Calculated properties

We ran HSE12s+SOC on the (100) surface of Tl4InBr5 (I4/m) (10.3 Å film) and found that its VBM depth below vacuum is 5.69 eV.
When a (100)-oriented Cd2OSe surface (Pnma, no. 62) (12.0 Å film) is calculated with r2SCAN+D4, the VBM depth below vacuum is 5.11 eV.
When the (100) surface of SrIn2I4 (C2/m) (12.2 Å film) is calculated with PBEsol+D3(BJ), the VBM depth below vacuum is 5.74 eV.
We ran vdW-DF2 on a sheet of In3GaSe3S (Pmc21) (1 layer) and found that its VBM depth below vacuum is 6.20 eV.
We ran DFT-LDA on the (100) surface of Rb2HOBr (P21/m) (13.1 Å film) and found that its VBM depth below vacuum is 4.44 eV.
When a (010)-oriented Mg2Ba3As4 surface (C2/m, no. 12) (6.8 Å film) is calculated with HSE, the VBM depth below vacuum is 3.08 eV.
We ran HISS on a (100)-oriented SnAg2Te3 surface (Cmc21, no. 36) (20.2 Å film) and found that its VBM depth below vacuum is 5.49 eV.
When a (11-20)-oriented PdLiRbF6 surface (P312, no. 149) (7.9 Å film) is calculated with BEEF-vdW, the VBM depth below vacuum is 7.61 eV.